Computed values

formula	space group	theory	formation energy [eV per atom]
MgZrZn3	Cmcm	DFT (r2SCAN)	-0.24